4H-SiC, Si on the C site adjacent to the H interstitial, 4H polytype, charge 0, spin 1/2, on the hexagonal site of C, about Cs symmetry, nucleus: C with 4 Si at 1.87 to 1.89 Å, 3.61 Å from the atom with the most spin by HSE06 (remark: this charge is never the stable one) => ¹³C hyperfine tensor eigenvalue with the smallest absolute value 36.4 MHz, principal ¹³C hyperfine coupling constant of intermediate magnitude 36.7 MHz, largest-magnitude principal value of the ¹³C hyperfine tensor 48.8 MHz, part of the ¹³C hyperfine constant a_iso due to core-electron spin polarization -3.66 MHz